Q: What does harmonic transition-state theory on optB88-vdW//rev-vdW-DF2 give for the elementary step CH3CH* → CH2CH* + H* on the Al/Cu-terminated η2-CuAl(001) surface, with cell axes ordered b < c < a (remark: the same calculation in rev-vdW-DF2 missed its lab check on barriers)?
A: The log10 of the forward rate constant in s⁻¹ (200 °C) is 2.0, the log10 of the forward rate constant in s⁻¹ (300 °C) is 3.9, the log10 of the forward rate constant in s⁻¹ (400 °C) is 5.3 and the log10 of the backward rate constant in s⁻¹ (300 °C, per site at unit coverages) is 6.1.

Q: What does r2SCAN molecular dynamics give for a primary knock-on tungsten atom in WSe2 (2H stacking, CN = 6 (Se), 150-atom cell, 0 K, cell parameters from r2SCAN+rVV10, launched in the [0.69 0.31 -1 -0.51] direction, 31° off the nearest bond, miss distance 1.3 Å from the Se atom 2.2 Å in front)?
A: The greatest kinetic energy of any other atom (after a recoil of 27.1 eV) is 8.9 eV and the greatest kinetic energy of any other atom (after a recoil of 29.7 eV) is 9.8 eV.

Q: What does DD-PBE0 on HSE06 geometries give for the bismuth–vacancy pair (E center) in Si (charge 0, spin 1/2, about Cs symmetry, nucleus: Si with 3 Si at 2.34 to 2.36 Å, with the most spin, mean of 2 alike) (remark: the ground state is unsure; may be spin-contaminated)?
A: The net spin on the atom (in its Voronoi cell) is 0.389 electrons.

Task: estimate the HSE result for vanadium (V, which isn't a vacancy) on Al's site in InAlP2 (P-4m2) (with the pure elements as reservoirs) (remark: a hybrid suits this metal reservoir poorly; not checked against measurements).
Answer: formation energy with Fermi level in mid gap 0.49 eV, most stable charge with Fermi level in mid gap 0.00 e, formation energy with Fermi level at valence band top (charge 0) 0.49 eV and formation energy with Fermi level at valence band top (charge -1) 2.03 eV

Task: estimate the r2SCAN+rVV10 result for the reaction Ti(OiPr)4 → Ti(OiPr)3* + OiPr* (dissociative adsorption) on bare (101) face of anatase-phase TiO2 (1.16 nm² surface cell) (remark: this method missed its lab check on barriers; a higher saddle may lie on the way; crowded by its periodic images; the saddle covers only a later part of the step; the saddle covers only part of the step).
Answer: reverse barrier 0.19 eV

Task: estimate the HSE06 on r2SCAN geometries result for F_i at the As core of the full 60° dislocation in GaAs (F-43m) (Burgers vector 1/2⟨110⟩, line along ⟨110⟩, glide plane (111), core structure: glide set, with a 5/7 ring and a single period, one defect per 16.0 Å of line) (remark: the same calculation in r2SCAN missed its lab check in Si; includes the potential of a charged line, which depends on the cell).
Answer: binding energy to the dislocation (positive if they attract, Fermi level 0.17 eV above the valence band) 1.74 eV and binding energy to the dislocation (positive if they attract, Fermi level 1.08 eV above the valence band) 0.49 eV

Task: estimate the PBEsol (partly with r2SCAN force constants) + T-matrix and Boltzmann transport result for scandium at the indium position in ZnInGaO4 (R3m) (ordered model, charge q = 0, n_def = 1×10²⁰ cm⁻³) (remark: the same calculation in r2SCAN missed its lab check; the real, disordered material conducts heat much less well).
Answer: lattice thermal conductivity at 300 K (along c) 16.0 W/(m K)

Task: estimate the RPBE ΔSCF on r2SCAN+rVV10 geometries result for a C atom (in C6H6N; bonded to H and 2 C, and to Co of the surface; one of 2 alike) of the adsorbed product of the step aniline → NHPh* + H* (aniline dissociates at a bond to H) on bare Co(0001) (coverage 1.19 per nm²) (remark: not checked against measurements; the product may have lower forms).
Answer: core-level C 1s binding-energy shift (relative to C bonded to H and 2 C in gaseous aniline, C-C 1.39 to 1.40 Å, after adding the adsorbate-free surface's work function) -0.66 eV